Simulation summary

PBE+D3 predicts that Cl substituting for S (site 2 of 3) in Ga4SeS3 in P3m1 (1 in 12) (remark: doubtful: the moment doesn't fit the electron count, so bands are partly filled on this k-mesh) has a total spin magnetic moment of the cell of 0.668 μB and a maximum local spin moment of 0.052 μB. HSE06 hybrid DFT predicts that Br incorporated on the S sublattice (4-fold site) in Nb4MnC2S4 in P2/m, #10 (dopant: Br, 25%) has a total spin magnetic moment of the cell of 4.812 μB and a maximum local spin moment of 4.307 μB. r2SCAN meta-GGA predicts that N incorporated on the O sublattice (next to 1 Ta) in barium iron tantalate in P4/mmm, #123 (dopant: N, 16.7%) has a total spin magnetic moment of the cell of 3.99 μB and a maximum local spin moment of 3.372 μB. r2SCAN meta-GGA predicts that Bi substituting for Ti in BaSrTiZrO6 in F-43m (1 in 4) (remark: doubtful) has a total spin magnetic moment of the cell of 0.474 μB and a maximum local spin moment of 0.085 μB. DFT (PBE) gives neutral interstitial Br in rubidium bromide in P4/mmm, #123 (biaxially strained by +1% in the (001) plane, cell of 32 atoms) a total spin magnetic moment of the cell of 1 μB and a maximum local spin moment of 0.413 μB. DFT (PBEsol) predicts that Bi incorporated on the Si sublattice in willemite-II silicon nitride in I-43d, #220 (1-in-12 replacement) (remark: doubtful: the moment doesn't fit the electron count, so bands are partly filled on this k-mesh) has a total spin magnetic moment of the cell of 0.874 μB and a maximum local spin moment of 0.121 μB. DFT-LDA predicts that a neutral As monovacancy (next to 1 Al and 3 In) in In3GaAlAs5 in Cm, #8 (calculated in a cell of 30 atoms) (remark: doubtful) has a total spin magnetic moment of the cell of 0.000 μB and a maximum local spin moment of 0.000 μB. DFT (PBEsol) predicts that a neutral O monovacancy (site 3 of 4) in TaNbP2O10 in P4mm, #99 (calculated in a cell of 28 atoms) (remark: doubtful: the moment doesn't fit the electron count, so bands are partly filled on this k-mesh) has a total spin magnetic moment of the cell of 1.333 μB and a maximum local spin moment of 0.285 μB. LDA+U predicts that Cu substituting for Zn (4-fold site) in Co3Zn2O8 in P63mc (1 in 4) has a total spin magnetic moment of the cell of 4.999 μB and a maximum local spin moment of 0.768 μB. DFT (PBE) gives neutral interstitial H in H2InCrO4 in Pm, #6 (calculated in a cell of 32 atoms) a total spin magnetic moment of the cell of 12.93 μB and a maximum local spin moment of 3.118 μB. WC predicts that a neutral Ge monovacancy (site 2 of 2) in Ge3SiO8 in Immm, #71 (calculated in a cell of 36 atoms) (remark: doubtful: the moment doesn't fit the electron count, so bands are partly filled on this k-mesh) has a total spin magnetic moment of the cell of 3.793 μB and a maximum local spin moment of 0.523 μB. DFT (PBE) gives a neutral Sb vacancy (site 1 of 6) in InGa4AlSb6 in P3m1 (36-atom cell) (remark: doubtful) a total spin magnetic moment of the cell of 0.033 μB and a maximum local spin moment of 0.002 μB. revPBE gives a neutral Ga monovacancy in β-GaAlO3 (calculated in a cell of 30 atoms) a total spin magnetic moment of the cell of 3 μB and a maximum local spin moment of 0.362 μB. DFT-LDA gives Ba incorporated on the Y sublattice in y-yttrium disilicate (1-in-8 replacement) a total spin magnetic moment of the cell of 1 μB and a maximum local spin moment of 0.370 μB. DFT (PBEsol) gives Ge substituting for P in BaCd2P2 in P-3m1 (1 in 12) (remark: doubtful) a total spin magnetic moment of the cell of 0.298 μB and a maximum local spin moment of 0.035 μB. DFT (PBE) predicts that neutral interstitial N in wurtzite aluminum nitride in P6_3mc, #186 (calculated in a cell of 36 atoms) has a total spin magnetic moment of the cell of 1 μB and a maximum local spin moment of 0.391 μB. DFT (PBE) predicts that Sn incorporated on the Al sublattice (next to 1 Al and 3 Te) in a sheet of Al2TeSe (1-in-18 replacement) (remark: doubtful) has a total spin magnetic moment of the cell of 1 μB. SCAN predicts that a neutral O monovacancy (site 8 of 8) in HfTi2VO8 in Pm, #6 (calculated in a cell of 24 atoms) has a total spin magnetic moment of the cell of 2 μB and a maximum local spin moment of 0.966 μB. PBE0 predicts that a neutral Sb-on-Ga antisite (next to 1 As and 3 Sb) in Ga2AsSb in P3m1, #156 (calculated in a cell of 36 atoms) (remark: doubtful: the k-mesh, or the interpolation on it, may be too coarse) has a total spin magnetic moment of the cell of 2 μB and a maximum local spin moment of 0.159 μB. HSE06 hybrid DFT gives a neutral As vacancy (next to 1 Al and 3 Ga) in Ga2AlAs3 in Cm (30-atom cell) (remark: doubtful) a total spin magnetic moment of the cell of 1 μB. DFT (PBEsol) gives a neutral Bi monovacancy (site 2 of 2) in NiBi2SnO6 in R3, #146 (calculated in a cell of 30 atoms) (remark: doubtful) a total spin magnetic moment of the cell of 2.997 μB. r2SCAN meta-GGA gives C incorporated on the N sublattice (next to 1 Al and 3 In) in InAlN2 in P3m1, #156 (dopant: C, 12.5%) a total spin magnetic moment of the cell of 1 μB and a maximum local spin moment of 0.310 μB. BLYP gives Co substituting for Pd in PdF4 in I41md (1 in 6) a total spin magnetic moment of the cell of 1 μB and a maximum local spin moment of 0.654 μB. DFT (PBE) gives a neutral Se vacancy in a sheet of SnSe2 (36-atom cell) (remark: doubtful) a total spin magnetic moment of the cell of 0.454 μB and a maximum local spin moment of 0.019 μB. DFT (PBE) predicts that a neutral O vacancy (9-fold site) in SrCeO3 in P3m1 (45-atom cell) has a total spin magnetic moment of the cell of 2 μB and a maximum local spin moment of 0.302 μB. HSE06 hybrid DFT gives a neutral In-on-As antisite in InAlAsSb in R3m, #160 (calculated in a cell of 28 atoms) a total spin magnetic moment of the cell of 2 μB and a maximum local spin moment of 0.235 μB. DFT (PBE) gives Cd incorporated on the Al sublattice (site 5 of 6) in Al6P2AsSb3 in Pmm2, #25 (1-in-24 replacement) (remark: doubtful) a total spin magnetic moment of the cell of 0.144 μB and a maximum local spin moment of 0.035 μB. DFT (PBEsol) gives Bi substituting for Sn in chalcopyrite ZnSnP2 in I-42d (1 in 8) (remark: doubtful) a total spin magnetic moment of the cell of 0.090 μB and a maximum local spin moment of 0.008 μB. RPBE gives a neutral F monovacancy (site 1 of 3) in Mg3ZnF8 in Immm, #71 (calculated in a cell of 36 atoms) a total spin magnetic moment of the cell of 1 μB and a maximum local spin moment of 0.018 μB. revPBE gives P incorporated on the O sublattice in disilicon dinitride oxide in Cmc2_1, #36 (1-in-6 replacement) a total spin magnetic moment of the cell of 1 μB and a maximum local spin moment of 0.777 μB. DFT (PBE) gives a neutral P monovacancy (site 3 of 4) in Ga3AlP4 in P3m1, #156 (calculated in a cell of 32 atoms) (remark: doubtful: the moment doesn't fit the electron count, so bands are partly filled on this k-mesh) a total spin magnetic moment of the cell of 0.506 μB and a maximum local spin moment of 0.036 μB. DFT (PBEsol) predicts that a neutral H interstitial in CrSi in P213 (32-atom cell) (remark: doubtful) has a total spin magnetic moment of the cell of 2.034 μB.